First-principles data

| Compound | Symmetry | System | Theory | Result |
|---|---|---|---|---|
| Ni3Fe | - | (111) film, about 8 Å thick, with Pt for the outermost Ni | GGA-PBEsol | density of electronic states g(E) within roughly 0.2 eV on either side of the Fermi level 0.737 states/eV per atom; spin polarisation of the electronic states near the Fermi level -56.54 %; largest on-site spin moment 2.929 Bohr magnetons |
| ZrTiSe2Te2 | Pm, monoclinic | - | optB88-vdW | calculated band gap 0.00 eV |